Calculated properties

Calculations on neutral Ta on the Nb site in rhombohedral ordered AgTa0.5Nb0.5O3 (#148) (40-atom supercell, elemental reference states) with GGA-PBEsol yield a defect formation energy of -0.6 eV.